First-principles data

r2SCAN predicts that an O atom (bonded to 2 In and 2 Ga at 1.84 to 2.29 Å) in amorphous indium gallium zinc oxide with an atomic ratio of In:Ga:Zn = 2:3:1 (defect-free, quenched sample 6) (remark: such values missed their lab check; a learned potential made the glass) has a quadrupole coupling C_Q of ¹⁷O of 3.87 MHz and a field-gradient asymmetry η of 0.86.
LAK on r2SCAN geometries predicts that an O atom (bonded to 1 In, 1 Ga and 1 Zn; 3.09 Å from the defect) at an O vacancy with one H 2.4 Å away (charge -1; as H on metal; the missing O was bonded to 1 Ga and 2 Zn; the metals nearest to the vacant site are Zn at 1.5 Å, Ga at 1.6 Å, Zn at 1.6 Å, Zn at 3.5 Å and Ga at 3.6 Å) in low-density amorphous InGaZnO₄ (5.24 g/cm³) (remark: such values missed their lab check; a learned potential made the glass; metals trap two of the electrons, and in HSE06 such forms are almost never as stable as charge +1) has a quadrupole coupling C_Q of ¹⁷O of 4.74 MHz.
r2SCAN predicts that an O atom (bonded to 1 In, 2 Ga and 1 Zn at 1.98 to 2.15 Å) in amorphous indium gallium zinc oxide with an atomic ratio of In:Ga:Zn = 3:2:1 (defect-free, quenched sample 6) (remark: such values missed their lab check; a learned potential made the glass) has a quadrupole coupling C_Q of ¹⁷O of 2.13 MHz and a field-gradient asymmetry η of 0.74.
LAK on r2SCAN geometries predicts that an O atom (bonded to 2 Ga and 1 Zn; 2.53 Å from the defect) at an O vacancy holding one H (charge -1; as H on metal; the missing O was bonded to 1 In, 1 Ga and 2 Zn; nearest metals In at 1.6 Å, Ga at 1.6 Å, Zn at 2.5 Å, Ga at 2.9 Å and Zn at 2.9 Å) in amorphous indium gallium zinc oxide with an atomic ratio of In:Ga:Zn = 1:1:2 (remark: such values missed their lab check; a learned potential made the glass; metals trap two of the electrons, and in HSE06 such forms are almost never as stable as charge +1) has a quadrupole coupling C_Q of ¹⁷O of 2.90 MHz.